Calculated properties

r2SCAN with HSE06 band edges gives Be on 4H-SiC(0001) (remark: this method failed its lab check) an electron barrier height of 0.92 eV and a hole barrier height of 2.21 eV. r2SCAN+rVV10 gives Pm-3n Nb3Sn(100) on P4_12_12 SiO2(001) a d_min (film–substrate) of 1.98 Å. r2SCAN+rVV10 with HSE06 band edges gives P4/mbm Mo3B2(100) on R-3m YOF(01-12) (remark: this method failed a lab check: a barrier's change between two metals on one substrate) an electron barrier height of 2.16 eV and a hole barrier height of 4.50 eV. r2SCAN+rVV10 with HSE06 band edges gives a P6_322 CaTa4O11(11-20)/C2/c V2Se9(110) junction a barrier height for holes going from CaTa4O11 to V2Se9 of -1.91 eV and a barrier height for electrons going from V2Se9 to CaTa4O11 of 1.51 eV. r2SCAN+rVV10 with HSE06 band edges predicts that Pm-3m CuAu3(100) on top of Pm-3m BaSnO3(100) (remark: this method failed a lab check: a barrier's change between two metals on one substrate) has an electron barrier height of -0.05 eV and a hole barrier height of 2.64 eV. r2SCAN+rVV10 with HSE06 band edges predicts that a Pmn2_1 Te2SO7(010)/P4_2/mnm FeF2(001) junction has a barrier height for holes going from Te2SO7 to FeF2 of -2.60 eV and a barrier height for electrons going from FeF2 to Te2SO7 of -1.49 eV. r2SCAN meta-GGA gives Cl as an interstitial at the interface of Er3Si5(0001) on Si(111) (0.65×10¹⁴ per cm²) (remark: another sort of site lies lower; an idealized interface; this method failed its lab check) an energy change on moving the impurity from bulk silicon to the interface of -3.22 eV, a segregation energy from bulk Er3Si5 of -0.08 eV and an electron barrier change due to interface doping, ΦBn(doped) − ΦBn(clean) of 0.01 eV. r2SCAN+rVV10 gives Pt-terminated PtCoO2(0001) covered by Sb(0001) (remark: this method failed its lab check) a work of separation of 3.14 J/m², a work of adhesion (lesser of the work of separation and twice the metal surface energy) of 0.60 J/m² and a contact angle of 0 deg.